rSCAN predicts that hexagonal CsTlMg2Cl6 [P-6m2, no. 187] (remark: doubtful: it includes the strain energy of another functional's geometry) has a formation energy per atom of -2.00 eV per atom.
PBE+D3(BJ) gives tetragonal NiSe [P4/nmm, no. 129] a formation energy per atom of -0.22 eV per atom. In experiments on NiSe (phase not stated), the formation enthalpy is -14.1 kcal/mol (298 K).
PBEsol gives orthorhombic PdSi a formation energy per atom of -0.63 eV per atom. Experimentally, it has a formation enthalpy of -54 kJ/mol.
MACE-MPA-0 (machine-learned potential) predicts that tetragonal Ta2Si [I4/mcm, no. 140] has a formation energy per atom of -0.57 eV per atom. In the lab, Ta2Si (I4/mcm) shows a formation enthalpy of -127 kJ/mol (298 K).
MS2 gives Ti3Ta3Al2C4 [P3m1] (remark: doubtful: it includes the strain energy of another functional's geometry) a formation energy per atom of -0.72 eV per atom.
PBEsol predicts that half-Heusler YPtBi (remark: doubtful: it includes the strain energy of another functional's geometry) has a formation energy per atom of -1.05 eV per atom.
PBEsol gives rhombohedral InAlCTe [R3m, no. 160] a formation energy per atom of 0.26 eV per atom.
LDA predicts that trigonal CoPt3Cu2 [P3m1, no. 156] (remark: doubtful: it includes the strain energy of another functional's geometry) has a formation energy per atom of -0.02 eV per atom.
PBEsol predicts that monoclinic In4GaSb3As2 [Cm, no. 8] has a formation energy per atom of -0.12 eV per atom.
PBE+D4 predicts that monoclinic AuCu2AsSe3S [Cm, no. 8] has a formation energy per atom of -0.03 eV per atom.
PBE predicts that trigonal HfMoC [P3m1, no. 156] has a formation energy per atom of -0.47 eV per atom.
revPBE predicts that monoclinic InAlO3 [Cm, no. 8] has a formation energy per atom of -2.06 eV per atom.
PBEsol predicts that orthorhombic TiTaSi4 [Amm2, no. 38] has a formation energy per atom of -0.52 eV per atom.
r²SCAN+D3(BJ) predicts that monoclinic Bi3SbS3Te3 [Cm, no. 8] (remark: doubtful: it includes the strain energy of another functional's geometry) has a formation energy per atom of -0.28 eV per atom.
LDA predicts that Bi3SbSe3Te3 [Pm] (remark: doubtful: it includes the strain energy of another functional's geometry) has a formation energy per atom of -0.27 eV per atom.
PET-OMAD-S (machine-learned potential) gives rhombohedral ordered InP0.5Sb0.5 [R-3m, no. 166] a formation energy per atom of -0.01 eV per atom.